Computed values

crystal  symmetry  case  functional  remark  result
NiAgCu2Al6  Cm  (010) surface, 8.2 Å film  DFT (PBEsol)  -  electronic density of states near the Fermi level (within about 0.2 eV) 0.280 states/eV per atom
cubic ZrN(001)  -  9.1 Å film  r²SCAN+SOC  -  electronic density of states near the Fermi level (within about 0.2 eV) 0.418 states/eV per atom
Cu₈Sb  -  film with its surfaces parallel to the (110) planes, about 11 Å thick, with Ag for the outermost Cu  DFT (r2SCAN)  -  electronic density of states near the Fermi level (within about 0.2 eV) 0.338 states/eV per atom
Zr₃Ni₂Si₄(110)  C2/m  10.8 Å film  DFT (PBEsol)  -  electronic density of states near the Fermi level (within about 0.2 eV) 0.413 states/eV per atom
Ba₂LaAg₆(10-10)  P6/mmm  21.6 Å film  r²SCAN+SOC  doubtful  electronic density of states near the Fermi level (within about 0.2 eV) 0.561 states/eV per atom
Ti₄TaRu₃Al₂(110)  P4mm  6.4 Å film  hybrid DFT (HSE06)  -  electronic density of states near the Fermi level (within about 0.2 eV) 0.471 states/eV per atom
La₆AlSb₂  -  film with its surfaces parallel to the (10-10) planes, about 7 Å thick (on the ordered crystal's own axes), with Lu for the outermost La  BLYP  doubtful  electronic density of states near the Fermi level (within about 0.2 eV) 1.633 states/eV per atom
Pd₃Ni(100)  I4/mmm  3.8 Å film  vdW-DF-cx  -  electronic density of states near the Fermi level (within about 0.2 eV) 1.723 states/eV per atom; spin polarization P close to the Fermi level -62.79 %; largest local magnetic moment (spin contribution) 0.986 Bohr magnetons
VIr₂Zn  P4/mmm  -  HSEsol  -  electronic density of states near the Fermi level (within about 0.2 eV) 0.547 states/eV per atom; Fermi-surface average of vF 5.938 10⁵ m/s
L21 NbNi₂Sn(110)  -  6.5 Å film  HSE12s  -  electronic density of states near the Fermi level (within about 0.2 eV) 0.703 states/eV per atom
WIrCo2  -  (010) film, about 9 Å thick ({10-10} on the underlying hexagonal axes), with Ru for the outermost Ir  hybrid DFT (HSE06)  -  electronic density of states near the Fermi level (within about 0.2 eV) 0.382 states/eV per atom; spin polarization P close to the Fermi level -11.17 %; largest local magnetic moment (spin contribution) 1.829 Bohr magnetons
Hf₄FeSi(101)  P4/mcc  8.2 Å film  GAM  -  electronic density of states near the Fermi level (within about 0.2 eV) 1.064 states/eV per atom
WCo₄Al(10-10)  P-3m1  4.0 Å film  BLYP+SOC  -  electronic density of states near the Fermi level (within about 0.2 eV) 1.413 states/eV per atom; largest local magnetic moment (spin contribution) 1.387 Bohr magnetons; largest single-atom μ_orb (magnitude) 0.100 Bohr magnetons
Nb₃MoRu(010)  Cmcm  16.1 Å film  DFT (PBEsol)  -  electronic density of states near the Fermi level (within about 0.2 eV) 0.869 states/eV per atom
MnNi₅  -  film with its surfaces parallel to the (10-10) planes, about 7 Å thick ({11-20} on the underlying hexagonal axes), with Pd for the outermost Ni  vdW-DF-cx  -  electronic density of states near the Fermi level (within about 0.2 eV) 1.397 states/eV per atom; spin polarization P close to the Fermi level -34.87 %; largest local magnetic moment (spin contribution) 3.470 Bohr magnetons
Au₈Ag₃  -  film with its surfaces parallel to the (100) planes, about 13 Å thick ({510} on the underlying cubic axes), with Pt for the outermost Au  WC  -  electronic density of states near the Fermi level (within about 0.2 eV) 0.303 states/eV per atom
Heusler ScPd₂Sn(110)  Fm-3m  6.9 Å film  DFT (r2SCAN)  -  electronic density of states near the Fermi level (within about 0.2 eV) 0.445 states/eV per atom
Pd6SnTe2  P-62m  (10-10) surface, 12.9 Å film  DFT (r2SCAN)  -  electronic density of states near the Fermi level (within about 0.2 eV) 0.374 states/eV per atom
RuIr4Co3  P4/mmm  (110) surface, 3.7 Å film  N12  -  electronic density of states near the Fermi level (within about 0.2 eV) 1.991 states/eV per atom; spin polarization P close to the Fermi level -14.59 %; largest local magnetic moment (spin contribution) 1.515 Bohr magnetons
CaCoSi(100)  P4/nmm  17.4 Å film  hybrid DFT (HSE06)  -  electronic density of states near the Fermi level (within about 0.2 eV) 0.461 states/eV per atom
NiCuAl(001)  Cmcm  7.6 Å film  DFT (r2SCAN)  -  electronic density of states near the Fermi level (within about 0.2 eV) 0.428 states/eV per atom
Rh₅Zn(101)  P4/mmm  5.2 Å film  DFT (r2SCAN)  -  electronic density of states near the Fermi level (within about 0.2 eV) 1.515 states/eV per atom
SrCaInN(001)  Cmcm  4.9 Å film  DFT (PBEsol)  doubtful  electronic density of states near the Fermi level (within about 0.2 eV) 0.498 states/eV per atom
V4Pd  Fmmm  -  r²SCAN+D3(BJ)-ATM  -  electronic density of states near the Fermi level (within about 0.2 eV) 1.166 states/eV per atom